Calculated properties

SiHN(CH3)2* fragmentation step giving N(CH3)2* + SiH* on a CoSi2(110) slab with an Co/Si mixed termination by rev-vdW-DF2 -> N-Si bond length in the transition state (breaking bond) 2.81 Å, modulus of the imaginary harmonic frequency of the transition structure on a rigid slab 26 cm⁻¹, net Bader charge of the adsorbate at the transition state -0.52 e, change in forward activation energy on including zero-point energy -0.05 eV
SiI2N(CH3)2(ads) → N(CH3)2(ads) + SiI2(ads) on ZrSi2(021) (Si termination, axis order c < a < b) by rev-vdW-DF2 (remark: the barrier may be too low, as DFT didn't follow the whole path) -> N-Si bond length in the transition state (breaking bond) 2.62 Å, modulus of the imaginary harmonic frequency of the transition structure on a rigid slab 107 cm⁻¹, net Bader charge of the adsorbate at the transition state -1.02 e, change in forward activation energy on including zero-point energy -0.04 eV